GFN1-xTB (tight binding) predicts that β-Si<sub>3</sub>N<sub>4</sub> (+3% (11-20) biaxial strain, out-of-plane dimension fixed) has a computed band gap of 4.66 eV. In experiments on unstrained Si3N4 (amorphous), the band gap is 5.0 eV (298 K).

GLLB-SC predicts that a free-standing 2D crystal of BiSb<sub>3</sub>Se<sub>6</sub> has a computed band gap of 1.22 eV.

RPBE gives NbPtSSe3 (P3m1) (on the lattice of VPtSSe3) a computed band gap of 0.00 eV.

DFT-PBE predicts that ordered PbTe<sub>0.5</sub>S<sub>0.5</sub> (P-4m2, tetragonal) has a computed band gap of 0.25 eV.

DFT-PBE predicts that Ga2AlBN4 (Pm) (-1% biaxial strain in the (001) plane) has a computed band gap of 2.47 eV.

rev-vdW-DF2 predicts that beta-SnSe ((010)-plane biaxial strain: -1.5%) has a computed band gap of 0.00 eV. As measured, unstrained SnSe (B29, Pnma) has a band gap of 0.88 eV.

HSEsol predicts that AlSb (Cmcm, orthorhombic) has a computed band gap of 0.00 eV. Experimentally, AlSb (zincblende, F-43m) has a band gap of 1.63 eV.

DFT-PBE gives NiCu<sub>2</sub> (Fm-3m, cubic) a computed band gap of 0.00 eV.

DFT-HSE06 gives K<sub>3</sub>SbS<sub>4</sub> (I-43m, cubic) a computed band gap of 3.39 eV.

PBE+D4 gives Ga<sub>3</sub>AlAs<sub>2</sub>P<sub>2</sub> (Cm, monoclinic) a computed band gap of 1.19 eV.

HSE06@PBE predicts that cubic double perovskite Sr<sub>2</sub>AlSbO<sub>6</sub> (at p = 20 GPa) has a computed band gap of 4.92 eV.

PBEsol+D3(BJ) gives Ca<sub>2</sub>NI (R-3m, rhombohedral) (-2% [11-20] uniaxial strain) a computed band gap of 2.01 eV.